| compound | symmetry | case | theory | remark | heat of formation [eV/atom] | measured |
|---|---|---|---|---|---|---|
| BAs | P63/mmc, hexagonal | nanosheet, layer number N = 1 | r2SCAN meta-GGA | doubtful: it includes the strain energy of another functional's geometry | 0.31 | - |
| NbTaHfC3 | Imm2, orthorhombic | - | r2SCAN meta-GGA | doubtful: it includes the strain energy of another functional's geometry | -0.89 | - |
| Cd3TeSSe | Cm, monoclinic | - | DFT (PBE) | - | -0.56 | - |
| NiPt4W2Si5 | Pm, monoclinic | - | AM05 | doubtful: it includes the strain energy of another functional's geometry | -0.46 | - |
| GaInSSe | R3m, rhombohedral | - | PET-OMAD-S (machine-learned potential) | doubtful: it includes the strain energy of another functional's geometry | -0.50 | - |
| RhRu3 | Pmmn, orthorhombic | - | SevenNet-l3i5 (machine-learned potential) | - | 0.00 | - |
| CuLa3GeSe7 | P63, hexagonal | - | DFT (PBEsol) | - | -1.42 | - |
| Mg4CaSr | P63mc, hexagonal | - | DFT (PBE) | doubtful: it includes the strain energy of another functional's geometry | -0.13 | - |
| AlIn5As6 | Pmm2, orthorhombic | - | WC | doubtful: it includes the strain energy of another functional's geometry | -0.24 | - |
| TiHf3N2 | Amm2, orthorhombic | - | PET-OMat-S (machine-learned potential) | - | -1.29 | - |
| AlZrHf2 | Pmm2, orthorhombic | - | WC | doubtful: it includes the strain energy of another functional's geometry | -0.16 | - |
| RbGeCl3 | P21/m, monoclinic | - | PET-OMAD-S (machine-learned potential) | - | -1.35 | - |
| ScInN2 | C2/m | - | DFT (PBEsol) | doubtful: it includes the strain energy of another functional's geometry | -1.13 | - |
| Cd2ZnS3 | Cmc21, orthorhombic | - | PET-OMat-S (machine-learned potential) | - | -0.70 | - |
| AlIn2Ga3N6 | C2/m | - | DFT-LDA | doubtful: it includes the strain energy of another functional's geometry | -0.36 | - |
| alpha-AgF2 | Pbca, orthorhombic | - | PET-MAD-S 1.6 (machine-learned potential) | doubtful: it includes the strain energy of another functional's geometry | -1.31 | formation enthalpy -359.6 kJ/mol (298 K) |